First-principles data

Crystal, System, Method, Contribution of molybdenum 5s atomic orbitals to the molecular orbital holding the excess electron in the dissociated anion [%], Spatial extent (rms radius) of the excess-electron orbital in the fragmented anion [angstrom]
gaseous Mo(PMe3), name: (trimethylphosphine)molybdenum, ωB97M-V//ωB97X-D3(BJ), 95, 2.8